Calculated properties

one-shot HSE06 on r2SCAN+rVV10 orbitals and geometries gives a free-standing (110) film of 8 cation layers cut from monoclinic (P21/c) ZrO2 (bare) (remark: not checked against measurements) a γ<sub>surf</sub> (mean of both faces) of 1.37 J/m^2 and an energy above the bulk monoclinic (P21/c) polymorph of 412.7 meV per cation.
r2SCAN on r2SCAN+rVV10 geometries predicts that a free-standing (010) film of 6 cation layers cut from polar orthorhombic (Pca21) Hf0.5Zr0.5O2 (polar axis c, Hf and Zr in alternate planes, with 1 × (O replaced by 2 F) on each face per 27 Å² cell) (remark: not checked against measurements) has a γ<sub>surf</sub> (mean of both faces, relative to the crystal and free HF and H2O at 0 K) of 0.35 J/m^2, a total energy referenced to the monoclinic (P21/c) bulk crystal and isolated HF and H<sub>2</sub>O at T = 0 K of 151.6 meV per cation, a total energy of the corresponding bulk phase relative to the bulk m-phase (P21/c) of 54.6 meV per cation, a ΔE per O → 2 F exchange vs. the bare slab (HF in, H<sub>2</sub>O out, negative if favorable) of -2.670 eV and an absolute vacuum-level difference between the two surfaces of 0.01 eV.
r2SCAN+rVV10 gives a free-standing (-111) film of 10 cation layers cut from monoclinic (P21/c) HfO2 (bare) (remark: not checked against measurements) a γ<sub>surf</sub> (mean of both faces) of 1.50 J/m^2, an energy above the bulk monoclinic (P21/c) polymorph of 204.3 meV per cation and an absolute vacuum-level difference between the two surfaces of 0.00 eV.
r2SCAN+rVV10 gives an isolated TiO<sub>2</sub>(110) slab of 6 cation layers cleaved from bulk anatase (I41/amd) (bare) (remark: not checked against measurements) a γ<sub>surf</sub> (mean of both faces) of 1.46 J/m^2 and an absolute vacuum-level difference between the two surfaces of 0.00 eV.